Cu(100) (clean surface), Cl atom (bonded to 4 Cu of the surface) of the adsorbed product of the step WCl5 → WCl4* + Cl*, at a coverage of 0.99/nm² / RPBE ΔSCF on r2SCAN+rVV10 geometries (remark: not checked against measurements; may be in another magnetic state; the product may have lower forms) / BE(Cl 2p3/2) + Φ(adsorbate-free surface) − BE(Cl 2p3/2, Cl bonded to H in HCl gas) -4.48 eV
hydroxylated m-HfO2(001) slab with 7.6 bridge-bonded OH per nm² of surface, Cl atom (bonded to Si, and to Hf of the surface; accepting an H bond from O; one of 2 alike) of intact adsorbed SiCl4, at a coverage of 0.95/nm² / PBEsol ΔSCF on r2SCAN+rVV10 geometries (remark: not checked against measurements) / EB(Cl 2p3/2) − EB(Cl 2p3/2, Cl bonded to Si in SiCl4 gas) -2.74 eV
clean Si0.5Ge0.5(100)-p(2×2) with buckled dimers, Cl atom (bonded to Si of the surface; one of 2 alike) of reacted Cl2 (split into 2 × Cl (on Si)), at a coverage of 0.82/nm² / r2SCAN ΔSCF on r2SCAN+rVV10 geometries (remark: not checked against measurements; one random arrangement of the alloy; other products may be lower) / Cl 2p3/2 binding energy shift relative to Cl bonded to Cl in gas-phase Cl2 -4.30 eV / Cl 2p3/2 initial-state shift vs Cl bound to Cl in gaseous Cl2 -1.68 eV / screening contribution to the Cl 2p3/2 binding energy shift vs. Cl bonded to Cl in gaseous Cl2 -2.62 eV
amorphous Al2O3 with a surface OH density of 7.2 nm⁻², Cl atom (bonded to Ta; accepting an H bond from O; one of 4 alike) of intact adsorbed TaCl5, at a coverage of 0.90/nm² / r2SCAN ΔSCF on r2SCAN+rVV10 geometries (remark: not checked against measurements; one small patch, and a learned potential made the glass; the surface is metastable, as it has a lower form; a bond of the surface opens) / Cl 2p3/2 BE shift from the 5-atom average of Cl bonded to Ta in gas-phase TaCl5 -2.69 eV / initial-state contribution to the Cl 2p3/2 XPS shift relative to Cl bonded to Ta in the isolated TaCl5 molecule, averaged over 5 such atoms -1.96 eV / screening contribution to the Cl 2p3/2 CLS with respect to Cl bonded to Ta in TaCl5(g), averaged over 5 such reference atoms -0.73 eV
Pt(111) (clean surface), Cl atom (bonded to Si, and to Pt of the surface) of intact adsorbed SiMe3Cl, at a coverage of 0.94/nm² / RPBE ΔSCF on r2SCAN+rVV10 geometries (remark: not checked against measurements; at best metastable, as a reacted form is lower) / core-level Cl 2p3/2 binding-energy shift (relative to Cl bonded to Si in gaseous SiMe3Cl, after adding the adsorbate-free surface's work function) -0.79 eV
bare NiSi(010), in the setting Pnma, whose b is the shortest axis, Cl atom (bonded to W) of intact adsorbed WCl5, coverage 0.89 per nm² / r2SCAN ΔSCF on r2SCAN+rVV10 geometries (remark: not checked against measurements; the thin slab distorts; the surface is metastable, as it has a lower form; at best metastable, as a reacted form is lower; a charge-transfer final state, so the main line may lie higher) / BE(Cl 2p3/2) + Φ(adsorbate-free surface) − BE(Cl 2p3/2, Cl bonded to H in HCl gas) -4.86 eV / electronic relaxation part of the work-function-corrected chlorine 2p3/2 XPS shift vs. Cl attached to H in HCl vapour (Φ of the adsorbate-free surface added) -3.83 eV
amorphous InGaZnO4 with a surface OH density of 6.9 nm⁻², Cl atom (bonded to Ta; Cl-Ta 2.29 Å; one of 2 alike) of intact adsorbed TaCl5, at a coverage of 0.86/nm² / HSE06 ΔSCF on r2SCAN+rVV10 geometries (remark: not checked against measurements; one small patch, and a learned potential made the glass; the surface is metastable, as it has a lower form; at best metastable, as a reacted form is lower; a bond of the surface opens) / Cl 2p3/2 BE shift from the 5-atom average of Cl bonded to Ta in gas-phase TaCl5 -1.97 eV
bare Al(111), Cl atom (in Cl3W; bonded to W, and to Al of the surface; one of 3 alike) of the adsorbed product of the step WCl4* → WCl3* + Cl* (earlier: WCl5 dissociates at its bond to Cl), coverage 0.91 per nm² / RPBE ΔSCF on r2SCAN+rVV10 geometries (remark: not checked against measurements; the product may have lower forms) / BE(Cl 2p3/2) + Φ(adsorbate-free surface) − BE(Cl 2p3/2, Cl bonded to H in HCl gas) -4.43 eV
(2×2)-O_hcp/Ru(0001) at θ_O = 0.25, Cl atom (bonded to W, and to 2 Ru of the surface) of intact adsorbed WCl5, at a coverage of 0.99/nm² / PBEsol ΔSCF on r2SCAN+rVV10 geometries (remark: not checked against measurements) / BE(Cl 2p3/2) + Φ(adsorbate-free surface) − BE(Cl 2p3/2, Cl bonded to H in HCl gas) -2.98 eV
Co(0001) (clean surface), Cl atom (bonded to Ta, and to 2 Co of the surface; one of 2 alike) of intact adsorbed TaCl5, at a coverage of 1.19/nm² / RPBE ΔSCF on r2SCAN+rVV10 geometries (remark: not checked against measurements) / ΔEB(Cl 2p3/2) + Φ(adsorbate-free surface), relative to the average over 5 Cl bonded to Ta in gaseous TaCl5 -2.17 eV
adsorbate-free Y2O3(111) in the bixbyite structure, Cl atom (bonded to 3 Y of the surface) of reacted HCl (split into Cl (on Y) and H (on O)), at a coverage of 0.52/nm² / HSE06 ΔSCF on r2SCAN+rVV10 geometries (remark: not checked against measurements; other products may be lower) / EB(Cl 2p3/2) − EB(Cl 2p3/2, Cl bonded to H in HCl gas) -4.03 eV
β-Si3N4(0001) termination carrying 6.0 NH2 + 6.0 NH per nm², Cl atom (in a molecule with no bond to the surface; bonded to Cl) of intact adsorbed Cl2, at a coverage of 0.67/nm² / PBEsol ΔSCF on r2SCAN+rVV10 geometries (remark: not checked against measurements; less sure, as electrons probably drifted into a level that the hole pulls down; a charge-transfer final state, so the main line may lie higher) / Cl 2p3/2 binding energy shift relative to Cl bonded to Cl in gas-phase Cl2 -5.58 eV